Simulation summary

When Ba6Rh2Te [P-31m] is calculated with r²SCAN, the number of electrons in occupied 5p states per Te atom is 5.4 and the barycentre of the filled part of the Te 5p band referenced to the Fermi energy is -3.02 eV. We ran r²SCAN on YMg7 [P-6m2] and found that its number of electrons in occupied 4d states per Y atom is 3.0 and its barycentre of the filled part of the Y 4d band referenced to the Fermi energy is -1.29 eV. We ran r²SCAN on Na3Ba7Pd2 [Cmmm] and found that its plasma frequency ωp is 2.15 eV, its Fermi-surface rms average of vF is 3.47 ×10⁵ m/s, its ρ0λ product is 40.0 ×10⁻¹⁶ Ω m², its minimum plasma frequency is 1.86 eV, its largest principal value of ωp is 2.37 eV and its ρλ product along the best axis is 32.6 ×10⁻¹⁶ Ω m². When C14H13ClCuN2O6 [P-1] is calculated with r2SCAN+rVV10, the ΔHf is -0.39 eV atom⁻¹. We ran r2SCAN shifted to the HSE06 gap with spin–orbit coupling on C10H13BiI2O2 [C2/c] and found that its long-wavelength refractive index is 1.97, its ε∞ is 3.89, its refractive index at a wavelength of 589 nm is 2.10, its double refraction at long wavelengths is 0.269, its refractive-index anisotropy at 589 nm is 0.422 and its Abbe number is 8.2. Experimentally, Se (trigonal, P3121) has a hole mass of 1.4 m_e (density-of-states). When Se [Cc] is calculated with r2SCAN+rVV10, the mh* (20° from c*) is 0.41 m_0, the m*h (2° off [10−1]) is 1.9 m_0 and the b-axis hole mass mh,b is 2.7 m_0. When CsScV2O7 [C2] is calculated with r²SCAN, the b-axis hole mass mh,b is 2.4 m_0, the m*h (2° off [101]) is 7.7 m_0 and the m*h (18° off [10−1]) is 11 m_0. We ran r²SCAN on perovskite-type CeRh3B and found that its absorption cross section per unit volume of a small sphere in water from 400 to 700 nm is 7.7 μm²/μm³ and its absorption cross section per unit volume of a small sphere in water from 700 to 1350 nm is 2.8 μm²/μm³.